r²SCAN+D4 predicts that Mg5ZnSe6 in R3 has an electron effective mass of 0.21 electron masses.
mBJ predicts that Pb2HfSnO6 in I4mm (2 GPa) has an electron effective mass of 0.37 electron masses.
LDA predicts that Pb2AlNbO6 in P4/mmm ((001) biaxial strain, ε_∥ = +1.5%, ε_⊥ = 0) (remark: doubtful) has an electron effective mass of 0.41 electron masses.
r²SCAN+SOC gives ordered Sn0.125Si0.875C in P3m1 an electron effective mass of 0.39 electron masses.
mBJ predicts that Na3OI in Pm-3m has an electron effective mass of 0.40 electron masses.
PBE gives raspite (PbWO4) in P21/c (+1% uniaxial strain along [100]) (remark: doubtful) an electron effective mass of 1.61 electron masses.
PBE gives YGe2TaO6 in Fm-3m (keeping the ScGe2TaO6 lattice) an electron effective mass of 0.27 electron masses.
vdW-DF2 gives HfSeS in P3m1 an electron effective mass of 0.65 electron masses.
r²SCAN+D3(BJ)-ATM predicts that YScSi2O7 in C2 (+2.4% (001) biaxial strain) has an electron effective mass of 2.08 electron masses.
r2SCAN gives Zn2SiO4-II (+0.75% (001) biaxial strain) an electron effective mass of 0.35 electron masses.
PBE+D3(BJ) gives ordered SnS0.5Se1.5 in P-3m1 ([1-100] axis strained uniaxially by +1%) an electron effective mass of 0.30 electron masses.
PBEsol predicts that TiSi3C4 in P3m1 has an electron effective mass of 1.04 electron masses.
PBEsol predicts that ScAlO3 in R3c (remark: doubtful) has an electron effective mass of 3.84 electron masses.
PBEsol gives AlIn2GaO6 in R3 an electron effective mass of 0.21 electron masses.
r2SCAN predicts that InGa2BN4 in P3m1 (12 GPa) has an electron effective mass of 0.23 electron masses.
RPBE predicts that ordered Hf0.5Ti0.5O2 in I-4m2 (+1.5% (110) biaxial strain) (remark: doubtful) has an electron effective mass of 0.88 electron masses.
PBE predicts that MgNiF4 in Cmmm has an electron effective mass of 2.21 electron masses.
PBEsol gives NaLiTa2O6 in R3 (remark: doubtful) an electron effective mass of 0.84 electron masses.
LDA predicts that ScPb2VO6 in Amm2 has an electron effective mass of 1.44 electron masses.
LDA predicts that Mg3SSeTe in P3m1 has an electron effective mass of 0.20 electron masses.
PBE predicts that an ultrathin sheet of Bi3SbS3Te3 (both in-plane lattice constants changed by +1%) has an electron effective mass of 0.11 electron masses.
PBEsol gives sinoite (Si2N2O) (-1.5% (010) biaxial strain) an electron effective mass of 0.46 electron masses.
PBE predicts that HfSiC2 in P3m1 has an electron effective mass of 0.59 electron masses.
PBE predicts that MgCdZn2S4 in P3m1 (+1.5% uniaxial deformation along [11-20], cell otherwise fixed) has an electron effective mass of 0.17 electron masses.